Simulation summary

When Rh₃LaO₆ (No. 12) is calculated with HSE06, the calculated band-gap energy is 3.4 eV.